First-principles data

Task: estimate the rev-vdW-DF2 result for MoS2 (space group P6_3/mmc) (2H structure, (10-10)[-12-10] shear strain applied, other strain components free to relax).
Answer: true stress in shear at 1.4% strain 1.16 GPa, true stress in shear at 3.5% strain 2.88 GPa, true stress in shear at 7% strain 5.53 GPa, true stress in shear at 10.5% strain 7.75 GPa and true stress in shear at 14% strain 9.36 GPa

Q: What does r2SCAN give for Pd2Al3 (space group P-3m1) (D513 structure, in shear on (10-11) along [-12-10], other stresses relaxed) (remark: the indices depend on the axes' setting, which may be turned 180° about c from the usual one)?
A: The true stress in shear at 1.4% strain is 1.11 GPa, the true stress in shear at 3.5% strain is 2.74 GPa, the true stress in shear at 7% strain is 5.24 GPa, the true stress in shear at 10.5% strain is 7.63 GPa, the true stress in shear at 14% strain is 9.77 GPa and the true stress in shear at 17.5% strain is 11.6 GPa.

Q: What does r2SCAN give for SiC (space group F-43m) (fully relaxed (001)[100] shear deformation) (remark: past the peak, where the crystal may have given way)?
A: The true stress in shear at 36.8% strain is 32.9 GPa.

Task: estimate the r2SCAN result for BP (space group F-43m) (fully relaxed (111)[-1-12] shear deformation).
Answer: true stress in shear at 1.4% strain 2.26 GPa, true stress in shear at 3.5% strain 5.75 GPa, true stress in shear at 7% strain 11.8 GPa, true stress in shear at 10.5% strain 18.1 GPa, true stress in shear at 14% strain 24.4 GPa and true stress in shear at 17.5% strain 30.3 GPa